Computed values

r²SCAN predicts that an O atom (bonded to 2 In and 1 Ga; 3.13 Å from the defect) at an O vacancy holding one H (charge -1; as H on metal; the missing O was bonded to 2 In and 1 Ga; nearest metals Ga at 1.5 Å, In at 1.8 Å, In at 2.3 Å, Zn at 3.1 Å and Zn at 3.2 Å) in a-InGaZnO4 (cooling rate 3 K/ps) (remark: such values missed their lab check; a learned potential made the glass; it may ionize in a larger cell; metals trap two of the electrons, and in HSE06 such forms are almost never as stable as charge +1) has a ¹⁷O quadrupole coupling constant (C_Q) of 4.65 MHz and an asymmetry η_Q of the quadrupole coupling tensor of 0.39.